Calculated properties

Crystal; Symmetry; Functional; Calculated band gap with spin-orbit coupling [eV]; Density [g/cm³]; Energy above competing phases [meV/atom]
Sr7Ag7CuCd(AsO4)8; No. 8; HSE; 2.22; 5.23; 30
Zn15Ti16RuO48; No. 146; r2SCANh; 2.14; 5.30; 21